## Ir2Ga2Ge [P-3m1]
DFT-PBEsol results
remark: doubtful: it relaxed to a cell whose proportions differ from the given one's by over 8%
density of states within about 0.2 eV of the Fermi level: 0.495 states/eV per atom

## tetragonal CSe2 [P4_2/mnm, No. 136], at 1 GPa
DFT (LDA) results
remark: doubtful
hole mass (harmonic mean over directions): 0.747 m_e

## tetragonal Ni5Li2Sn [I4/mmm, No. 139]
DFT-PBEsol results
volume: 11.5 Å³/atom

## tetragonal ordered Cs0.5Li1.5S [P-4m2, No. 115]
DFT-HSE06 results
calculated smallest direct gap: 3.323 eV
hole mass (harmonic mean over directions): 1.211 m_e

## CrPt7 [I4/mmm], +3% uniaxial strain along [001]
PBEsol+DMFT results
largest lasting moment of a d shell in the paramagnet: 3.433 μB
largest instantaneous moment of a d shell: 3.695 μB

## tetragonal Ba2Al2O5 [P4/mmm, No. 123], at 10 GPa
vdW-DF2 results
remark: doubtful
hole mass (harmonic mean over directions): 1.093 m_e

## MgTi2N [C2/m]
PET-OMat-S (machine-learned potential) results
remark: doubtful
lowest optical phonon at the zone centre (negative if imaginary): 130.2 cm⁻¹

## monoclinic K2Se5 [C2/m, No. 12], at 2 GPa
DFT-r2SCAN results
volume: 26.9 Å³/atom

## cubic IrZn7 [Fm-3m, No. 225]
DFT-PBEsol results
density: 9.889 g/cm³
mean distance to the nearest neighbour: 2.682 Å
lattice constant a: 7.586 Å
mean distance from the Zn site to its 12 nearest neighbours: 2.682 Å

## In7GaSe4S4 [P3m1], +0.75% uniaxial strain along [0001]
PET-OMat-S+D3(BJ) (machine-learned potential) results
energy relative to the unstrained cell: 0.169 meV/atom
uniaxial stress, positive in tension: 0.250 GPa

## rhombohedral Sc5CuSe6S2 [R3m, No. 160], -0.5% biaxial strain in the (0001) plane
CHGNet 0.3.0+D3(BJ) (machine-learned potential) results
energy relative to the unstrained cell: 0.164 meV/atom
mean in-plane stress, positive in tension: -0.253 GPa

## ZrTi2Pt3Si3 [P3m1], -1% biaxial strain in the (0001) plane
DFT-HSE06 results
volume: 17.2 Å³/atom